Calculations on GaAl4P4As [R3m] (+3.6% shear strain between [0001] and [11-20]) with PET-MAD-S 1.6 (machine-learned potential) yield a strain energy of 3.361 meV/atom and a shear stress τ of 1.452 GPa.

Calculations on La₃Mg₃PdPt₂ [P-62m, #189] ((0001) biaxial strain, ε = +0.5%) with PET-OMat-S (machine-learned potential) yield a strain energy of 0.239 meV/atom and a direction-averaged in-plane stress σip (positive for tension) of 0.319 GPa.

Calculations on Ruddlesden-Popper Sr2TiO4 [I4/mmm] (+4.5% uniaxial strain along [110], other dimensions held) with DFT-PBEsol yield a strain energy of 18.32 meV/atom and a uniaxial stress (tension positive) of 9.530 GPa.

Calculations on Co₃Fe₂Pt [P-3m1, #164] (under uniaxial strain of -2.4% in the [0001] direction) with EAM (force field) yield a strain energy of 7.360 meV/atom and a uniaxial stress (tension positive) of -8.972 GPa.

With PET-OMat-S (machine-learned potential), we obtain for Ba2PtNi3 [R-3m] (-2% uniaxial strain along [0001]) a strain energy of 2.210 meV/atom and a uniaxial stress (tension positive) of -1.870 GPa.

With MACE-MPA-0 (machine-learned potential), we obtain for Nb₂O₁₂Y₅ [C2/m, #12] ((001) biaxial strain, ε = +1%) a strain energy of 2.148 meV/atom and a direction-averaged in-plane stress σip (positive for tension) of 2.468 GPa.

Calculations on CCo₃CuLu [P6/mmm, #191] (under uniaxial strain of +0.8% in the [0001] direction) with PET-OMat-S (machine-learned potential) yield a strain energy of 0.640 meV/atom and a uniaxial stress (tension positive) of 2.109 GPa.

With DFT-PBEsol, we obtain for In2Al6AsPSb6 [Cm] (-4.5% biaxial strain in the (001) plane) a strain energy of 43.40 meV/atom and a direction-averaged in-plane stress σip (positive for tension) of -5.585 GPa.